formula & theory & remark & result \\
\hline
surface reaction OH(ads) → H(ads) + O(ads) on Hf/N-terminated HfN(100) & RPBE//rev-vdW-DF2 & the barrier may be too low, as DFT didn't follow the whole path & activation barrier from the adsorbed reactant 1.52 eV \\
surface reaction SiF$_3$CH$_3$* → CH$_3$* + SiF$_3$* on the Si termination of HfSi(210) indexed with b < c < a & RPBE//rev-vdW-DF2 & - & activation barrier from the adsorbed reactant 1.44 eV; energy of the transition state relative to the gas-phase reactant 1.44 eV \\